Crystal & Case & Functional & Zero-point correction to the activation barrier [eV] & Zero-point correction to the reaction energy [eV] \\
\hline
clean Si(001)-2×1 terminated by a monolayer of Ge & reaction Ga (adatom) + Ge (top layer) → Ga (top layer) + Ge (adatom) (an adatom's exchange into the top layer), 2.36 nm² supercell & r²SCAN+rVV10 & -0.01 & 0.00 \\